DFT results

SnGeS2Se2, freestanding sheet, +2% uniaxial strain along the shortest lattice vector, other dimensions fixed; DFT (PBEsol); ionization energy 5.97 eV
CaZnCl4, freestanding sheet; HSE06@PBE; ionization energy 9.00 eV
GeSe (germanium selenide), freestanding sheet, biaxial strain ε_∥ = +1.5%; DFT (PBEsol); ionization energy 4.84 eV
NaSbSeTe, freestanding sheet, uniaxially strained by +2.4% along a shortest lattice vector; HSEsol; ionization energy 5.09 eV
ordered SnSe0.5Te0.5, freestanding sheet; DFT (PBEsol); ionization energy 4.04 eV
GaSb3Te6, freestanding sheet; HSE06 hybrid DFT (remark: doubtful: the step to a band edge, which was taken from another method's bands, may not hold here); ionization energy 5.20 eV
SnSe2 (tin diselenide), freestanding sheet, biaxial strain ε_∥ = +2.4%; revPBE; ionization energy 6.20 eV
WMoSe3Te, freestanding sheet, uniaxially strained in-plane by -0.75%, normal to a shortest lattice vector; RPBE (remark: doubtful); ionization energy 5.14 eV
Bi2Te3, sheet; r²SCAN+SOC; ionization energy 5.50 eV
ordered W0.5Mo0.5S2, freestanding sheet, uniaxially strained in-plane by +1.5%, normal to a shortest lattice vector; DFT (PBE); ionization energy 5.83 eV
CdI2 (cadmium iodide), freestanding sheet, biaxial strain ε_∥ = +2%; DFT (PBE); ionization energy 6.54 eV
VCrCl6, freestanding sheet; r2SCAN meta-GGA; ionization energy 6.61 eV